DFT results

Crystal & Symmetry & System & Functional & Remark & Result \\
\hline
Fe₅IrCo₈ & Amm2, #38 & - & r2SCAN meta-GGA & - & heat of formation -0.03 eV/atom \\
Ag5Au3Sn & Imm2 & - & PET-OMAD-S (machine-learned potential) & - & compression modulus 118 GPa \\
(101)-oriented AgCuGa₄ surface & P4/mmm, #123 & thickness t = 3.4 Å & r2SCAN+rVV10 & doubtful: it includes the strain energy of another functional's geometry & surface energy γ 0.85 J/m² \\
YbAl₃ & - & (311) thin film, approx. thickness 8 Å, In instead of the outermost Al & HSE06 hybrid DFT & - & computed band gap E_g 0.00 eV \\
WMo₃S₂Se₆ & Pmm2, #25 & Fe incorporated on the Mo sublattice (site 2 of 3), 1 of 6 replaced & r2SCAN+rVV10 & - & substitution energy E_sub 2.86 eV \\
NiPd₂Si₄ & C2/m, #12 & - & r2SCAN-L & - & computed band gap E_g 0.00 eV \\
(110)-oriented ordered HgS₀.₅Se₀.₅ surface & I4̄2d, #122 & thickness t = 10.6 Å & r2SCAN meta-GGA & - & surface energy γ 0.22 J/m² \\
Fe₂Ge₃ & P4̄c2, #116 & neutral vacancy on the Ge sublattice (4-fold site), calculated in a cell of 40 atoms & SOGGA & - & total magnetization of the cell 3.926 Bohr magnetons; maximum local spin moment 1.656 Bohr magnetons \\
(101)-oriented RuNi₈ surface & I4/mmm, #139 & thickness t = 12.7 Å & r2SCAN meta-GGA & - & magnetic moment per atom 0.87 μ_B/atom \\
Ta₄VC₅ & I4/mmm, #139 & P incorporated on the C sublattice (next to 6 Ta), 1 of 25 replaced & r2SCAN meta-GGA & doubtful: the cells may differ in a second way, such as a distortion that only some of them made, so their differences needn't come from the stated change & DOS within ~0.4 eV of E_F 0.386 states/eV per atom \\
ordered BaS₀.₂₅Se₀.₇₅ & R3̄m, #166 & neutral vacancy on the Ba sublattice (next to 3 S and 3 Se), 32-atom supercell, referenced to the pure elements & HSE06 hybrid DFT & doubtful: it includes the strain energy of another functional's geometry & formation energy E_f 8.00 eV \\
BaIr₂Ga₉ & P6/mmm, #191 & Ru incorporated on the Ir sublattice, 1 of 4 replaced & HSE06 hybrid DFT & doubtful: it includes the strain energy of another functional's geometry & substitution energy E_sub 0.31 eV \\
Co2Pt2Ni3 & R3m & (11-20) surface, 3.9 Å film & r2SCAN meta-GGA & - & magnetic moment per atom 1.09 μ_B/atom \\
BaIr2GaSn & P4/nmm & - & r2SCAN meta-GGA & - & DOS within ~0.4 eV of E_F 0.443 states/eV per atom \\
HfZrS2Te2 & C2/m & sheet, 3 layers & optB88-vdW & - & DOS within ~0.2 eV of E_F 0.140 states/eV per atom \\
Ca₃SnSe₄ & - & (110) thin film, film thickness ~12 Å, {100}-oriented with respect to the parent cubic axes & HISS & - & VBM depth below vacuum 4.31 eV \\
ZnAl₂GeN₄ & I4̄2m, #121 & Bi incorporated on the Zn sublattice, 1 of 5 replaced & r2SCAN+D3(BJ) & - & substitution energy E_sub 6.36 eV \\
(110)-oriented MoMn₂Al surface & Fm3̄m, #225 & thickness t = 6.2 Å & r2SCAN meta-GGA & doubtful & surface energy γ 1.98 J/m² \\
(110)-oriented SrAuBiSe₃ surface & P2₁/m, #11 & thickness t = 10.8 Å & r2SCAN meta-GGA & - & average nearest-neighbor distance 2.749 Å; slab thickness d between the centres of the outermost atoms 10.63 Å; minimum nearest-neighbour distance 2.515 Å \\
Mg₄Pd₃In & P4/mmm, #123 & Ag incorporated on the Mg sublattice, 1 of 16 replaced & HSE06 hybrid DFT & - & DOS within ~0.4 eV of E_F 0.276 states/eV per atom \\
SrPtWO₆ & P312, #149 & - & HISS & - & computed largest spacing between adjacent energy levels near the Fermi level 4.278 eV; computed E_LUMO − E_HOMO 4.278 eV \\
Ca₂Pd₂Zn & C2/m, #12 & - & rev-vdW-DF2 & - & DOS within ~0.4 eV of E_F 0.405 states/eV per atom \\
Zr4Ru & I4/m & (100) surface, 11.7 Å film & HSE06 hybrid DFT & doubtful: it includes the strain energy of another functional's geometry & surface energy γ 2.05 J/m² \\
Sr₃YZn₄ & P4/mmm, #123 & neutral vacancy on the Zn sublattice (5-fold site), 32-atom supercell, referenced to the pure elements & r2SCAN+SOC & doubtful: it includes the strain energy of another functional's geometry & formation energy E_f 1.17 eV \\